Calculated properties

clean GaAs(111)B-(2×2) surface, neutral Se atom on As's site, 1.66 nm² cell by r²SCAN+rVV10 (remark: this method missed its lab check) -> segregation energy from the fifth atomic layer to the top atomic layer (a threefold site) (negative if favourable) -0.55 eV